{"compound": "α-cristobalite SiO2(101) with 4.9 single silanols per nm²", "system": "reaction O-H* + SiMe3(OMe) + NH3 → O-SiMe3* + MeOH + NH3 (first ligand exchange), 1.63 nm² cell", "method": "r²SCAN+rVV10", "Si-O bond length of the newly formed bond in the product [Å]": 1.65}